Calculated properties

r2SCAN run on Hf1 O4 W1 [Cmmm, #65] finished: density = 9.80 g/cm^3, ΔE vs. competing phases = 194 meV atom⁻¹, cohesive energy = 7.04 eV atom⁻¹